[PET-OMat-S (machine-learned potential)] Rb2TiBrI5 (space group I4mm), neutral I-on-Br antisite, 36-atom cell, from the pure elements: defect formation enthalpy ΔH_f = 0.6 eV
[GGA-PBEsol] Co2Ge, slab cut parallel to the (100) plane, approximately 7 Å thick, with Ni on the outermost Co sites: workfunction = 4.7 eV
[HSE06 hybrid DFT] Ba2SrS3(10-10) surface (space group P-3m1), 11.4 Å slab: ionization potential = 4.2 eV
[r2SCAN meta-GGA] Mn3TeO8 (space group P2), neutral Mn vacancy (site 3 of 3), 24-atom cell: density of electronic states g(E) within roughly 0.4 eV on either side of the Fermi level = 0.086 states/eV per atom, spin polarization near the Fermi level = 98.25 %, M_tot per cell = 15 μB, largest local magnetic moment (spin contribution) = 2.716 μB
[r²SCAN+SOC] TaWMo2 (space group Immm): density of electronic states g(E) within roughly 0.2 eV on either side of the Fermi level = 0.387 states/eV per atom, average Fermi velocity = 7.555 10⁵ m/s
[PBEsol+DMFT] Ti2FePt2CuAl2 (space group P-4m2): largest persistent d-electron local moment in the paramagnet = 1.463 μB, largest instantaneous d-electron local moment = 2.068 μB
[DFT-LDA] UPtIn (space group P-62m): calculated bandgap = 0.0 eV
[r²SCAN+SOC] Zn2In3(100) surface (space group P4/mbm), 7.2 Å slab: surface formation energy = 0.4 J/m²